Calculated properties

Formula, Case, Method, Energy relative to the unstrained structure [meV/atom], Average in-plane stress (tensile positive) [GPa]
β-AlLi, +2% biaxial strain in the (001) plane, PET-OMat-S (machine-learned potential), 2.462, 1.261